Relaxed structures from a DFT study of Ar at the (10-11)[1-210] symmetric tilt grain boundary in hcp Ru

They can include metastable forms and reference structures, such as a clean host or a free molecule. Learned potentials proposed many of the starting structures, and made any amorphous part.

A slab (1 Ar and 140 Ru atoms), relaxed in r2SCAN with the first 20 atoms held:
141
Lattice="6.7603 -4.8633 0 6.7603 4.8633 0 0 0 39.89" pbc="T T F"
Ru 7.432 -4.081 17.035
Ru 3.376 0.782 17.035
Ru 6.08 0.782 17.035
Ru 8.784 0.782 17.035
Ru 11.488 0.782 17.035
Ru 6.08 -2.662 18.92
Ru 8.784 -2.662 18.92
Ru 2.024 -0.418 18.92
Ru 4.728 -0.418 18.92
Ru 7.432 -0.418 18.92
Ru 10.136 -0.418 18.92
Ru 12.84 -0.418 18.92
Ru 4.728 2.201 18.92
Ru 7.432 2.201 18.92
Ru 10.136 2.201 18.92
Ru 7.432 -4.086 20.806
Ru 3.376 0.777 20.806
Ru 6.08 0.777 20.806
Ru 8.784 0.777 20.806
Ru 11.488 0.777 20.806
Ru 2.024 -0.717 6.503
Ru 4.728 -0.717 6.503
Ru 7.432 -0.717 6.503
Ru 10.136 -0.717 6.503
Ru 6.08 4.146 6.503
Ru 4.727 -3.374 6.783
Ru 7.431 -3.374 6.783
Ru 3.375 1.489 6.783
Ru 6.079 1.489 6.783
Ru 8.783 1.489 6.783
Ru 3.375 -1.839 8.44
Ru 6.079 -1.839 8.44
Ru 8.783 -1.839 8.44
Ru 4.727 3.024 8.44
Ru 7.431 3.024 8.44
Ru 2.022 0.398 8.765
Ru 4.726 0.398 8.765
Ru 7.43 0.398 8.765
Ru 10.134 0.398 8.765
Ru 12.838 0.398 8.765
Ru 4.727 -2.984 10.515
Ru 7.431 -2.984 10.515
Ru 3.375 1.879 10.515
Ru 6.079 1.879 10.515
Ru 8.783 1.879 10.515
Ru 3.376 -0.74 10.854
Ru 6.08 -0.74 10.854
Ru 8.784 -0.74 10.854
Ru 11.488 -0.74 10.854
Ru 7.432 4.123 10.854
Ru 6.08 -4.108 12.553
Ru 2.023 0.755 12.553
Ru 4.728 0.755 12.553
Ru 7.432 0.755 12.553
Ru 10.136 0.755 12.553
Ru 4.727 -1.864 12.903
Ru 7.432 -1.864 12.903
Ru 10.136 -1.864 12.903
Ru 6.079 2.999 12.903
Ru 8.784 2.999 12.903
Ru 0.671 -0.38 14.626
Ru 3.376 -0.38 14.626
Ru 6.08 -0.38 14.626
Ru 8.784 -0.38 14.626
Ru 11.488 -0.38 14.626
Ru 6.08 -2.996 14.942
Ru 8.784 -2.996 14.942
Ru 4.728 1.867 14.942
Ru 7.432 1.867 14.942
Ru 10.136 1.867 14.942
Ru 4.727 -1.507 16.642
Ru 7.431 -1.507 16.642
Ru 10.135 -1.507 16.642
Ru 6.079 3.356 16.642
Ru 8.784 3.356 16.642
Ru 4.728 -1.509 21.198
Ru 7.432 -1.509 21.198
Ru 10.136 -1.509 21.198
Ru 6.079 3.355 21.198
Ru 8.784 3.355 21.198
Ru 6.08 -2.999 22.897
Ru 8.784 -2.999 22.897
Ru 4.728 1.864 22.897
Ru 7.432 1.864 22.897
Ru 10.137 1.864 22.897
Ru 0.672 -0.382 23.218
Ru 3.376 -0.382 23.218
Ru 6.08 -0.382 23.218
Ru 8.784 -0.382 23.218
Ru 11.488 -0.382 23.218
Ru 4.728 -1.869 24.939
Ru 7.432 -1.869 24.939
Ru 10.136 -1.869 24.939
Ru 6.08 2.994 24.939
Ru 8.784 2.994 24.939
Ru 6.08 -4.112 25.283
Ru 2.023 0.751 25.283
Ru 4.727 0.751 25.283
Ru 7.432 0.751 25.283
Ru 10.136 0.751 25.283
Ru 3.376 -0.741 26.991
Ru 6.08 -0.741 26.991
Ru 8.784 -0.741 26.991
Ru 11.488 -0.741 26.991
Ru 7.432 4.122 26.991
Ru 4.728 -2.986 27.336
Ru 7.432 -2.986 27.335
Ru 3.375 1.877 27.335
Ru 6.08 1.877 27.336
Ru 8.784 1.877 27.335
Ru 2.024 0.383 29.038
Ru 4.728 0.383 29.038
Ru 7.432 0.383 29.039
Ru 10.136 0.383 29.039
Ru 12.84 0.383 29.038
Ru 3.375 -1.861 29.379
Ru 6.079 -1.861 29.379
Ru 8.783 -1.86 29.379
Ru 4.727 3.002 29.379
Ru 7.431 3.003 29.379
Ru 4.726 -3.342 31.128
Ru 7.43 -3.342 31.128
Ru 3.374 1.521 31.128
Ru 6.078 1.521 31.127
Ru 8.782 1.52 31.13
Ru 2.023 -0.717 31.452
Ru 4.727 -0.716 31.451
Ru 7.431 -0.715 31.453
Ru 10.135 -0.715 31.453
Ru 6.078 4.147 31.452
Ru 3.376 -2.25 33.109
Ru 6.08 -2.251 33.109
Ru 8.783 -2.255 33.108
Ru 4.726 2.612 33.109
Ru 7.43 2.613 33.109
Ru 0.671 0.405 33.389
Ru 3.376 0.405 33.389
Ru 6.077 0.406 33.389
Ru 8.784 0.404 33.396
Ru 11.49 0.406 33.389
Ar 8.777 0.096 36.794

A slab (1 Ar and 140 Ru atoms), relaxed in r2SCAN with the first 20 atoms held:
141
Lattice="6.7603 -4.8633 0 6.7603 4.8633 0 0 0 39.89" pbc="T T F"
Ru 7.432 -4.081 17.035
Ru 3.376 0.782 17.035
Ru 6.08 0.782 17.035
Ru 8.784 0.782 17.035
Ru 11.488 0.782 17.035
Ru 6.08 -2.662 18.92
Ru 8.784 -2.662 18.92
Ru 2.024 -0.418 18.92
Ru 4.728 -0.418 18.92
Ru 7.432 -0.418 18.92
Ru 10.136 -0.418 18.92
Ru 12.84 -0.418 18.92
Ru 4.728 2.201 18.92
Ru 7.432 2.201 18.92
Ru 10.136 2.201 18.92
Ru 7.432 -4.086 20.806
Ru 3.376 0.777 20.806
Ru 6.08 0.777 20.806
Ru 8.784 0.777 20.806
Ru 11.488 0.777 20.806
Ru 2.024 -0.717 6.503
Ru 4.728 -0.717 6.503
Ru 7.432 -0.717 6.503
Ru 10.136 -0.717 6.503
Ru 6.08 4.146 6.503
Ru 4.727 -3.374 6.783
Ru 7.431 -3.374 6.783
Ru 3.375 1.489 6.783
Ru 6.079 1.489 6.783
Ru 8.783 1.489 6.783
Ru 3.375 -1.839 8.44
Ru 6.079 -1.839 8.44
Ru 8.783 -1.839 8.44
Ru 4.727 3.024 8.44
Ru 7.431 3.024 8.44
Ru 2.022 0.398 8.765
Ru 4.726 0.398 8.765
Ru 7.43 0.398 8.765
Ru 10.134 0.398 8.765
Ru 12.838 0.398 8.765
Ru 4.727 -2.984 10.515
Ru 7.431 -2.984 10.515
Ru 3.375 1.879 10.515
Ru 6.079 1.879 10.515
Ru 8.783 1.879 10.515
Ru 3.376 -0.74 10.854
Ru 6.08 -0.74 10.854
Ru 8.784 -0.74 10.854
Ru 11.488 -0.74 10.854
Ru 7.432 4.123 10.854
Ru 6.08 -4.108 12.553
Ru 2.023 0.755 12.553
Ru 4.728 0.755 12.553
Ru 7.432 0.755 12.553
Ru 10.136 0.756 12.553
Ru 4.727 -1.864 12.903
Ru 7.432 -1.864 12.903
Ru 10.136 -1.864 12.903
Ru 6.079 2.999 12.903
Ru 8.784 2.999 12.903
Ru 0.671 -0.38 14.626
Ru 3.376 -0.38 14.626
Ru 6.08 -0.38 14.626
Ru 8.784 -0.38 14.626
Ru 11.488 -0.38 14.626
Ru 6.08 -2.996 14.942
Ru 8.784 -2.996 14.942
Ru 4.728 1.867 14.942
Ru 7.432 1.867 14.942
Ru 10.136 1.867 14.942
Ru 4.727 -1.507 16.642
Ru 7.431 -1.507 16.642
Ru 10.135 -1.507 16.642
Ru 6.079 3.356 16.642
Ru 8.784 3.356 16.642
Ru 4.727 -1.509 21.198
Ru 7.432 -1.509 21.198
Ru 10.136 -1.509 21.198
Ru 6.079 3.355 21.198
Ru 8.784 3.355 21.198
Ru 6.08 -2.999 22.897
Ru 8.784 -2.999 22.897
Ru 4.728 1.864 22.897
Ru 7.432 1.864 22.897
Ru 10.136 1.864 22.897
Ru 0.672 -0.382 23.218
Ru 3.376 -0.382 23.218
Ru 6.08 -0.382 23.218
Ru 8.784 -0.382 23.218
Ru 11.488 -0.382 23.218
Ru 4.728 -1.869 24.939
Ru 7.432 -1.869 24.939
Ru 10.136 -1.869 24.939
Ru 6.08 2.994 24.939
Ru 8.784 2.994 24.939
Ru 6.079 -4.112 25.283
Ru 2.023 0.751 25.283
Ru 4.727 0.751 25.283
Ru 7.432 0.751 25.283
Ru 10.136 0.751 25.283
Ru 3.376 -0.741 26.991
Ru 6.08 -0.741 26.991
Ru 8.784 -0.741 26.991
Ru 11.488 -0.741 26.991
Ru 7.432 4.122 26.991
Ru 4.728 -2.986 27.336
Ru 7.432 -2.986 27.335
Ru 3.375 1.877 27.335
Ru 6.08 1.877 27.336
Ru 8.784 1.877 27.335
Ru 2.024 0.383 29.038
Ru 4.728 0.383 29.038
Ru 7.432 0.383 29.039
Ru 10.136 0.383 29.039
Ru 12.84 0.383 29.038
Ru 3.375 -1.861 29.379
Ru 6.079 -1.861 29.379
Ru 8.783 -1.861 29.379
Ru 4.727 3.002 29.379
Ru 7.431 3.002 29.379
Ru 4.726 -3.342 31.128
Ru 7.43 -3.342 31.128
Ru 3.374 1.521 31.128
Ru 6.078 1.521 31.128
Ru 8.782 1.519 31.131
Ru 2.023 -0.717 31.452
Ru 4.727 -0.716 31.452
Ru 7.431 -0.716 31.453
Ru 10.135 -0.716 31.453
Ru 6.078 4.147 31.452
Ru 3.376 -2.251 33.109
Ru 6.08 -2.251 33.109
Ru 8.783 -2.255 33.108
Ru 4.726 2.612 33.109
Ru 7.43 2.613 33.109
Ru 0.671 0.404 33.389
Ru 3.376 0.404 33.389
Ru 6.077 0.406 33.389
Ru 8.784 0.403 33.396
Ru 11.49 0.406 33.389
Ar 8.785 -0.01 36.795

A slab (1 Ar and 139 Ru atoms), relaxed in r2SCAN with the first 20 atoms held:
140
Lattice="6.7603 -4.8633 0 6.7603 4.8633 0 0 0 39.89" pbc="T T F"
Ru 7.432 -4.081 17.035
Ru 3.376 0.782 17.035
Ru 6.08 0.782 17.035
Ru 8.784 0.782 17.035
Ru 11.488 0.782 17.035
Ru 6.08 -2.662 18.92
Ru 8.784 -2.662 18.92
Ru 2.024 -0.418 18.92
Ru 4.728 -0.418 18.92
Ru 7.432 -0.418 18.92
Ru 10.136 -0.418 18.92
Ru 12.84 -0.418 18.92
Ru 4.728 2.201 18.92
Ru 7.432 2.201 18.92
Ru 10.136 2.201 18.92
Ru 7.432 -4.086 20.806
Ru 3.376 0.777 20.806
Ru 6.08 0.777 20.806
Ru 8.784 0.777 20.806
Ru 11.488 0.777 20.806
Ar 7.443 -1.73 3.358
Ru 1.915 -0.693 6.524
Ru 4.736 -0.74 6.513
Ru 7.433 -0.691 6.521
Ru 10.127 -0.739 6.513
Ru 6.188 4.169 6.524
Ru 4.737 -3.401 6.804
Ru 3.366 1.462 6.803
Ru 6.065 1.496 6.79
Ru 8.798 1.497 6.79
Ru 3.373 -1.845 8.439
Ru 6.104 -1.844 8.432
Ru 8.758 -1.844 8.433
Ru 4.729 3.018 8.439
Ru 7.431 3.016 8.481
Ru 1.999 0.393 8.792
Ru 4.734 0.39 8.76
Ru 7.431 0.382 8.771
Ru 10.128 0.39 8.761
Ru 12.863 0.393 8.792
Ru 4.719 -2.976 10.508
Ru 7.431 -2.987 10.511
Ru 3.383 1.887 10.508
Ru 6.078 1.876 10.52
Ru 8.783 1.876 10.52
Ru 3.366 -0.725 10.838
Ru 6.08 -0.744 10.849
Ru 8.784 -0.744 10.85
Ru 11.497 -0.725 10.838
Ru 7.431 4.12 10.871
Ru 6.078 -4.103 12.558
Ru 7.432 0.749 12.55
Ru 2.025 0.76 12.558
Ru 4.724 0.753 12.551
Ru 10.139 0.754 12.551
Ru 4.727 -1.864 12.903
Ru 7.432 -1.868 12.898
Ru 10.136 -1.864 12.903
Ru 6.075 3 12.909
Ru 8.788 3 12.908
Ru 0.671 -0.38 14.626
Ru 3.376 -0.379 14.627
Ru 6.079 -0.379 14.624
Ru 8.784 -0.379 14.624
Ru 11.487 -0.379 14.627
Ru 6.079 -2.995 14.944
Ru 8.785 -2.995 14.943
Ru 4.729 1.867 14.941
Ru 7.432 1.868 14.94
Ru 10.135 1.867 14.941
Ru 4.727 -1.507 16.642
Ru 7.431 -1.507 16.641
Ru 10.136 -1.507 16.642
Ru 6.08 3.356 16.642
Ru 8.783 3.356 16.642
Ru 4.727 -1.509 21.198
Ru 7.431 -1.509 21.198
Ru 10.136 -1.509 21.198
Ru 6.079 3.355 21.198
Ru 8.784 3.355 21.198
Ru 6.08 -2.999 22.897
Ru 8.784 -2.999 22.897
Ru 4.728 1.864 22.897
Ru 7.432 1.865 22.896
Ru 10.136 1.864 22.897
Ru 0.672 -0.382 23.218
Ru 3.376 -0.382 23.218
Ru 6.08 -0.382 23.218
Ru 8.784 -0.382 23.218
Ru 11.488 -0.382 23.218
Ru 4.728 -1.869 24.939
Ru 7.432 -1.869 24.939
Ru 10.136 -1.869 24.939
Ru 6.08 2.994 24.939
Ru 8.784 2.994 24.939
Ru 6.079 -4.112 25.283
Ru 2.023 0.751 25.283
Ru 4.727 0.751 25.283
Ru 7.431 0.751 25.283
Ru 10.136 0.751 25.283
Ru 3.376 -0.741 26.991
Ru 6.08 -0.741 26.991
Ru 8.784 -0.741 26.991
Ru 11.488 -0.741 26.991
Ru 7.432 4.122 26.991
Ru 4.728 -2.986 27.335
Ru 7.432 -2.986 27.335
Ru 3.375 1.877 27.335
Ru 6.08 1.877 27.335
Ru 8.784 1.877 27.335
Ru 2.024 0.383 29.038
Ru 4.728 0.383 29.038
Ru 7.432 0.383 29.038
Ru 10.136 0.383 29.038
Ru 12.84 0.383 29.038
Ru 3.375 -1.861 29.379
Ru 6.079 -1.861 29.379
Ru 8.783 -1.861 29.379
Ru 4.727 3.002 29.379
Ru 7.431 3.002 29.379
Ru 4.726 -3.342 31.128
Ru 7.43 -3.342 31.128
Ru 3.374 1.521 31.128
Ru 6.078 1.521 31.128
Ru 8.782 1.521 31.128
Ru 2.023 -0.716 31.452
Ru 4.727 -0.716 31.452
Ru 7.431 -0.716 31.452
Ru 10.135 -0.716 31.452
Ru 6.079 4.147 31.452
Ru 3.375 -2.251 33.109
Ru 6.079 -2.251 33.109
Ru 8.783 -2.251 33.109
Ru 4.727 2.612 33.109
Ru 7.431 2.612 33.109
Ru 0.671 0.405 33.39
Ru 3.375 0.405 33.39
Ru 6.08 0.405 33.39
Ru 8.784 0.405 33.39
Ru 11.488 0.405 33.39

A slab (1 Ar and 140 Ru atoms), relaxed in r2SCAN with the first 20 atoms held:
141
Lattice="6.7603 -4.8633 0 6.7603 4.8633 0 0 0 39.89" pbc="T T F"
Ru 7.432 -4.081 17.035
Ru 3.376 0.782 17.035
Ru 6.08 0.782 17.035
Ru 8.784 0.782 17.035
Ru 11.488 0.782 17.035
Ru 6.08 -2.662 18.92
Ru 8.784 -2.662 18.92
Ru 2.024 -0.418 18.92
Ru 4.728 -0.418 18.92
Ru 7.432 -0.418 18.92
Ru 10.136 -0.418 18.92
Ru 12.84 -0.418 18.92
Ru 4.728 2.201 18.92
Ru 7.432 2.201 18.92
Ru 10.136 2.201 18.92
Ru 7.432 -4.086 20.806
Ru 3.376 0.777 20.806
Ru 6.08 0.777 20.806
Ru 8.784 0.777 20.806
Ru 11.488 0.777 20.806
Ru 2.024 -0.717 6.503
Ru 4.728 -0.717 6.503
Ru 7.432 -0.717 6.503
Ru 10.136 -0.717 6.503
Ru 6.08 4.146 6.503
Ru 4.727 -3.374 6.783
Ru 7.431 -3.374 6.783
Ru 3.375 1.489 6.783
Ru 6.079 1.489 6.783
Ru 8.783 1.489 6.783
Ru 3.375 -1.839 8.44
Ru 6.079 -1.839 8.44
Ru 8.783 -1.839 8.44
Ru 4.727 3.024 8.44
Ru 7.431 3.024 8.44
Ru 2.022 0.398 8.765
Ru 4.726 0.398 8.765
Ru 7.43 0.398 8.765
Ru 10.134 0.398 8.765
Ru 12.838 0.398 8.765
Ru 4.727 -2.984 10.515
Ru 7.431 -2.984 10.515
Ru 3.375 1.879 10.515
Ru 6.079 1.879 10.515
Ru 8.783 1.88 10.515
Ru 3.376 -0.74 10.854
Ru 6.08 -0.74 10.854
Ru 8.784 -0.74 10.854
Ru 11.488 -0.74 10.854
Ru 7.432 4.123 10.854
Ru 6.08 -4.108 12.553
Ru 2.024 0.755 12.553
Ru 4.728 0.756 12.553
Ru 7.432 0.756 12.553
Ru 10.136 0.756 12.553
Ru 4.727 -1.864 12.903
Ru 7.432 -1.864 12.903
Ru 10.136 -1.864 12.903
Ru 6.079 2.999 12.903
Ru 8.784 2.999 12.903
Ru 0.671 -0.38 14.626
Ru 3.376 -0.38 14.626
Ru 6.08 -0.38 14.626
Ru 8.784 -0.38 14.626
Ru 11.488 -0.38 14.626
Ru 6.08 -2.996 14.942
Ru 8.784 -2.996 14.942
Ru 4.728 1.867 14.942
Ru 7.432 1.867 14.942
Ru 10.136 1.867 14.942
Ru 4.727 -1.507 16.642
Ru 7.431 -1.507 16.642
Ru 10.135 -1.507 16.642
Ru 6.079 3.356 16.642
Ru 8.783 3.356 16.642
Ru 4.727 -1.509 21.198
Ru 7.432 -1.509 21.198
Ru 10.136 -1.509 21.198
Ru 6.079 3.355 21.198
Ru 8.784 3.355 21.198
Ru 6.08 -2.999 22.897
Ru 8.784 -2.999 22.897
Ru 4.728 1.864 22.897
Ru 7.432 1.864 22.897
Ru 10.136 1.864 22.897
Ru 0.672 -0.382 23.218
Ru 3.376 -0.382 23.218
Ru 6.08 -0.382 23.218
Ru 8.784 -0.382 23.218
Ru 11.488 -0.382 23.218
Ru 4.728 -1.869 24.939
Ru 7.432 -1.869 24.939
Ru 10.136 -1.869 24.939
Ru 6.08 2.994 24.939
Ru 8.784 2.994 24.939
Ru 6.079 -4.112 25.283
Ru 2.023 0.751 25.283
Ru 4.727 0.751 25.283
Ru 7.431 0.751 25.283
Ru 10.136 0.751 25.283
Ru 3.376 -0.741 26.991
Ru 6.08 -0.741 26.991
Ru 8.784 -0.741 26.991
Ru 11.488 -0.741 26.991
Ru 7.432 4.122 26.991
Ru 4.728 -2.986 27.335
Ru 7.432 -2.986 27.335
Ru 3.376 1.877 27.335
Ru 6.08 1.877 27.335
Ru 8.784 1.877 27.335
Ru 2.024 0.383 29.038
Ru 4.728 0.383 29.039
Ru 7.432 0.383 29.039
Ru 10.136 0.383 29.038
Ru 12.84 0.383 29.038
Ru 3.375 -1.861 29.379
Ru 6.079 -1.861 29.379
Ru 8.783 -1.861 29.379
Ru 4.727 3.002 29.379
Ru 7.431 3.002 29.379
Ru 4.726 -3.343 31.128
Ru 7.43 -3.343 31.128
Ru 3.374 1.521 31.127
Ru 6.078 1.519 31.131
Ru 8.782 1.521 31.127
Ru 2.023 -0.716 31.451
Ru 4.727 -0.716 31.453
Ru 7.431 -0.716 31.453
Ru 10.134 -0.716 31.451
Ru 6.079 4.146 31.452
Ru 3.376 -2.251 33.109
Ru 6.079 -2.256 33.107
Ru 8.783 -2.251 33.109
Ru 4.726 2.613 33.109
Ru 7.432 2.612 33.109
Ru 0.672 0.404 33.389
Ru 3.373 0.406 33.389
Ru 6.079 0.403 33.395
Ru 8.786 0.406 33.389
Ru 11.487 0.404 33.389
Ar 6.067 -0.063 36.774

A slab (1 Ar and 140 Ru atoms), relaxed in r2SCAN with the first 20 atoms held:
141
Lattice="6.7603 -4.8633 0 6.7603 4.8633 0 0 0 39.89" pbc="T T F"
Ru 7.432 -4.081 17.035
Ru 3.376 0.782 17.035
Ru 6.08 0.782 17.035
Ru 8.784 0.782 17.035
Ru 11.488 0.782 17.035
Ru 6.08 -2.662 18.92
Ru 8.784 -2.662 18.92
Ru 2.024 -0.418 18.92
Ru 4.728 -0.418 18.92
Ru 7.432 -0.418 18.92
Ru 10.136 -0.418 18.92
Ru 12.84 -0.418 18.92
Ru 4.728 2.201 18.92
Ru 7.432 2.201 18.92
Ru 10.136 2.201 18.92
Ru 7.432 -4.086 20.806
Ru 3.376 0.777 20.806
Ru 6.08 0.777 20.806
Ru 8.784 0.777 20.806
Ru 11.488 0.777 20.806
Ru 2.024 -0.717 6.503
Ru 4.728 -0.717 6.503
Ru 7.432 -0.717 6.503
Ru 10.136 -0.717 6.503
Ru 6.08 4.146 6.503
Ru 4.727 -3.374 6.783
Ru 7.431 -3.374 6.783
Ru 3.375 1.489 6.783
Ru 6.079 1.489 6.783
Ru 8.783 1.489 6.783
Ru 3.375 -1.839 8.44
Ru 6.079 -1.839 8.44
Ru 8.783 -1.839 8.44
Ru 4.727 3.024 8.44
Ru 7.431 3.024 8.44
Ru 2.022 0.398 8.765
Ru 4.726 0.398 8.765
Ru 7.43 0.398 8.765
Ru 10.134 0.398 8.765
Ru 12.838 0.398 8.765
Ru 4.727 -2.984 10.515
Ru 7.431 -2.984 10.515
Ru 3.375 1.879 10.515
Ru 6.079 1.879 10.515
Ru 8.783 1.879 10.515
Ru 3.376 -0.74 10.854
Ru 6.08 -0.74 10.854
Ru 8.784 -0.74 10.854
Ru 11.488 -0.74 10.854
Ru 7.432 4.123 10.854
Ru 6.08 -4.108 12.553
Ru 2.023 0.755 12.553
Ru 4.728 0.755 12.553
Ru 7.432 0.755 12.553
Ru 10.136 0.755 12.553
Ru 4.727 -1.864 12.903
Ru 7.432 -1.864 12.903
Ru 10.136 -1.864 12.903
Ru 6.079 2.999 12.903
Ru 8.784 2.999 12.903
Ru 0.671 -0.38 14.626
Ru 3.376 -0.38 14.626
Ru 6.08 -0.38 14.626
Ru 8.784 -0.38 14.626
Ru 11.488 -0.38 14.626
Ru 6.08 -2.996 14.942
Ru 8.784 -2.996 14.942
Ru 4.728 1.867 14.942
Ru 7.432 1.867 14.942
Ru 10.136 1.867 14.942
Ru 4.727 -1.507 16.642
Ru 7.431 -1.507 16.642
Ru 10.135 -1.507 16.642
Ru 6.079 3.356 16.642
Ru 8.783 3.356 16.642
Ru 4.727 -1.509 21.198
Ru 7.432 -1.509 21.198
Ru 10.136 -1.509 21.198
Ru 6.079 3.355 21.198
Ru 8.784 3.355 21.198
Ru 6.08 -2.999 22.897
Ru 8.784 -2.999 22.897
Ru 4.728 1.864 22.897
Ru 7.432 1.864 22.897
Ru 10.136 1.864 22.897
Ru 0.672 -0.382 23.218
Ru 3.376 -0.382 23.218
Ru 6.08 -0.382 23.218
Ru 8.784 -0.382 23.218
Ru 11.488 -0.382 23.218
Ru 4.728 -1.869 24.939
Ru 7.432 -1.869 24.939
Ru 10.136 -1.869 24.939
Ru 6.08 2.994 24.939
Ru 8.784 2.994 24.939
Ru 6.08 -4.112 25.283
Ru 2.023 0.751 25.283
Ru 4.727 0.751 25.283
Ru 7.431 0.751 25.283
Ru 10.136 0.751 25.283
Ru 3.375 -0.741 26.991
Ru 6.08 -0.741 26.991
Ru 8.784 -0.741 26.991
Ru 11.488 -0.741 26.991
Ru 7.432 4.122 26.991
Ru 4.728 -2.986 27.335
Ru 7.432 -2.987 27.335
Ru 3.375 1.877 27.335
Ru 6.08 1.877 27.335
Ru 8.784 1.877 27.335
Ru 2.024 0.383 29.039
Ru 4.728 0.383 29.038
Ru 7.432 0.383 29.038
Ru 10.136 0.383 29.038
Ru 12.84 0.383 29.039
Ru 3.375 -1.861 29.379
Ru 6.079 -1.861 29.379
Ru 8.783 -1.861 29.379
Ru 4.727 3.002 29.379
Ru 7.431 3.003 29.379
Ru 4.726 -3.342 31.127
Ru 7.43 -3.344 31.131
Ru 3.374 1.521 31.127
Ru 6.078 1.521 31.128
Ru 8.782 1.521 31.128
Ru 2.022 -0.716 31.453
Ru 4.726 -0.716 31.451
Ru 7.431 -0.717 31.452
Ru 10.136 -0.716 31.451
Ru 6.079 4.148 31.453
Ru 3.374 -2.251 33.109
Ru 6.078 -2.25 33.109
Ru 8.784 -2.25 33.109
Ru 4.728 2.612 33.109
Ru 7.431 2.608 33.107
Ru 0.671 0.403 33.396
Ru 3.378 0.406 33.388
Ru 6.079 0.404 33.389
Ru 8.784 0.404 33.389
Ru 11.485 0.406 33.389
Ar 0.689 0.026 36.776

A slab (1 Ar and 140 Ru atoms), relaxed in r2SCAN with the first 20 atoms held:
141
Lattice="6.7603 -4.8633 0 6.7603 4.8633 0 0 0 39.89" pbc="T T F"
Ru 7.432 -4.081 17.035
Ru 3.376 0.782 17.035
Ru 6.08 0.782 17.035
Ru 8.784 0.782 17.035
Ru 11.488 0.782 17.035
Ru 6.08 -2.662 18.92
Ru 8.784 -2.662 18.92
Ru 2.024 -0.418 18.92
Ru 4.728 -0.418 18.92
Ru 7.432 -0.418 18.92
Ru 10.136 -0.418 18.92
Ru 12.84 -0.418 18.92
Ru 4.728 2.201 18.92
Ru 7.432 2.201 18.92
Ru 10.136 2.201 18.92
Ru 7.432 -4.086 20.806
Ru 3.376 0.777 20.806
Ru 6.08 0.777 20.806
Ru 8.784 0.777 20.806
Ru 11.488 0.777 20.806
Ru 2.024 -0.717 6.503
Ru 4.728 -0.717 6.503
Ru 7.432 -0.717 6.503
Ru 10.136 -0.717 6.503
Ru 6.08 4.146 6.503
Ru 4.727 -3.374 6.783
Ru 7.431 -3.374 6.783
Ru 3.375 1.489 6.783
Ru 6.079 1.489 6.783
Ru 8.783 1.489 6.783
Ru 3.375 -1.839 8.44
Ru 6.079 -1.839 8.44
Ru 8.783 -1.839 8.44
Ru 4.727 3.024 8.44
Ru 7.431 3.024 8.44
Ru 2.022 0.398 8.765
Ru 4.726 0.398 8.765
Ru 7.43 0.398 8.765
Ru 10.134 0.398 8.765
Ru 12.838 0.398 8.765
Ru 4.727 -2.984 10.515
Ru 7.431 -2.984 10.515
Ru 3.375 1.879 10.515
Ru 6.079 1.879 10.515
Ru 8.783 1.879 10.515
Ru 3.376 -0.74 10.854
Ru 6.08 -0.74 10.854
Ru 8.784 -0.74 10.854
Ru 11.488 -0.74 10.854
Ru 7.432 4.123 10.854
Ru 6.08 -4.108 12.553
Ru 2.023 0.755 12.553
Ru 4.728 0.755 12.553
Ru 7.432 0.755 12.553
Ru 10.136 0.755 12.553
Ru 4.727 -1.864 12.903
Ru 7.432 -1.864 12.903
Ru 10.136 -1.864 12.903
Ru 6.079 2.999 12.903
Ru 8.784 2.999 12.903
Ru 0.671 -0.38 14.626
Ru 3.376 -0.38 14.626
Ru 6.08 -0.38 14.626
Ru 8.784 -0.38 14.626
Ru 11.488 -0.38 14.626
Ru 6.08 -2.996 14.942
Ru 8.784 -2.996 14.942
Ru 4.728 1.867 14.942
Ru 7.432 1.867 14.942
Ru 10.136 1.867 14.942
Ru 4.727 -1.507 16.642
Ru 7.431 -1.507 16.642
Ru 10.135 -1.507 16.642
Ru 6.079 3.356 16.642
Ru 8.783 3.356 16.642
Ru 4.727 -1.509 21.198
Ru 7.431 -1.509 21.198
Ru 10.136 -1.509 21.198
Ru 6.079 3.355 21.198
Ru 8.783 3.355 21.198
Ru 6.08 -2.999 22.897
Ru 8.784 -2.999 22.897
Ru 4.728 1.864 22.897
Ru 7.432 1.864 22.897
Ru 10.136 1.864 22.897
Ru 0.671 -0.382 23.218
Ru 3.376 -0.382 23.218
Ru 6.08 -0.382 23.218
Ru 8.784 -0.382 23.218
Ru 11.488 -0.382 23.218
Ru 4.728 -1.869 24.939
Ru 7.432 -1.869 24.939
Ru 10.136 -1.869 24.939
Ru 6.08 2.994 24.939
Ru 8.784 2.994 24.939
Ru 6.079 -4.112 25.283
Ru 2.023 0.751 25.283
Ru 4.727 0.751 25.283
Ru 7.431 0.751 25.283
Ru 10.135 0.751 25.283
Ru 3.375 -0.741 26.991
Ru 6.079 -0.741 26.991
Ru 8.784 -0.741 26.991
Ru 11.488 -0.741 26.991
Ru 7.432 4.123 26.991
Ru 4.727 -2.986 27.335
Ru 7.431 -2.986 27.335
Ru 3.375 1.877 27.335
Ru 6.079 1.877 27.336
Ru 8.784 1.877 27.335
Ru 2.023 0.383 29.039
Ru 4.727 0.383 29.039
Ru 7.432 0.383 29.038
Ru 10.136 0.383 29.038
Ru 12.84 0.383 29.038
Ru 3.374 -1.86 29.379
Ru 6.079 -1.861 29.379
Ru 8.783 -1.861 29.379
Ru 4.726 3.003 29.379
Ru 7.431 3.002 29.379
Ru 4.726 -3.342 31.128
Ru 7.43 -3.342 31.127
Ru 3.374 1.52 31.131
Ru 6.078 1.521 31.128
Ru 8.782 1.521 31.128
Ru 2.022 -0.715 31.453
Ru 4.726 -0.715 31.453
Ru 7.43 -0.716 31.451
Ru 10.135 -0.717 31.452
Ru 6.079 4.147 31.451
Ru 3.375 -2.255 33.108
Ru 6.078 -2.251 33.109
Ru 8.782 -2.25 33.109
Ru 4.728 2.613 33.109
Ru 7.431 2.612 33.109
Ru 0.668 0.406 33.388
Ru 3.375 0.404 33.396
Ru 6.082 0.406 33.389
Ru 8.783 0.405 33.389
Ru 11.488 0.405 33.389
Ar 3.314 0.073 36.784
